Calculations on PbCd3Se2TeS [Fmm2] with DFT-PBEsol (remark: doubtful: the cell and its end members may not have kept one structure) yield an enthalpy of mixing ΔH_mix from the Pmm2 end members PbCd3Se2Te2 and PbCd3Se2S2 of -2.735 meV atom⁻¹.
Calculations on the (11-20) surface of TiPd2In [P6_3/mmc] (8.7 Å thick film) with DFT-HSE06 (remark: doubtful: it includes the strain energy of another functional's geometry) yield a surface energy σ of 1.6 J/m2.
With DFT (LDA), we obtain for the (0001) surface of ilmenite-type zinc metastannate [R-3] (18.7 Å thick film) (remark: doubtful: it includes the strain energy of another functional's geometry) a surface energy σ of 0.6 J/m2.
Calculations on the (10-10) surface of Y3PdZn3Ge2 [P-62m] (17.8 Å thick film) with DFT-PBEsol yield a workfunction of 3.1 eV.